Calculated properties

AlB₇P₈ in No. 187, at 6 GPa; PBE+D3(BJ); change in volume: -11.99 %
PbMgSeTe in P3m1, at 1.5 GPa; DFT (PBEsol); change in volume: -4.443 %
yttrium scandium indium nitride YSc₂InN₄ in No. 99, at 7.5 GPa; DFT (PBE); change in volume: -4.020 %
CdBeSi₂P₄ in No. 82, at 16 GPa; DFT (PBE); change in volume: -13.30 %
ordered CdSe₀.₄Te₀.₆ in No. 119, at 2 GPa; DFT (PBE); change in volume: -4.498 %
GaAuSTe in No. 160, at 1.5 GPa; PBE+D3(BJ); change in volume: -2.524 %
ordered Hf₀.₂₅Zr₀.₇₅O₂ in No. 121, at 12 GPa; DFT (PBEsol); change in volume: -5.352 %
chromium manganese selenide CrMnSe₂ in No. 164, at 2.5 GPa; DFT (PBE) (remark: not the ground state); change in volume: -3.688 %
CsLiPb2Cl6 in P4/mmm, at 6 GPa; DFT (PBE); change in volume: -18.84 %
LaHf₃Bi₅ intermetallic in No. 189, at 3 GPa; DFT (PBE); change in volume: -7.008 %
barium titanium tin oxide Ba₂TiSnO₆ in No. 123, at 9 GPa; DFT (PBE); change in volume: -5.217 %
MoReSe4 in P-6m2, at 1.5 GPa; rev-vdW-DF2; change in volume: -3.401 %
NaLiNbO2 in P3m1, at 7.5 GPa; DFT (PBE); change in volume: -9.709 %
CoPd intermetallic in No. 166, at 3 GPa; DFT (PBEsol); change in volume: -1.347 %
silver gold antimonide Ag₃Au₃Sb₂ in No. 160, at 4 GPa; DFT (PBEsol); change in volume: -3.234 %
hafnium carbide Hf₃C₂ in No. 194, at 6 GPa; r2SCAN meta-GGA; change in volume: -3.662 %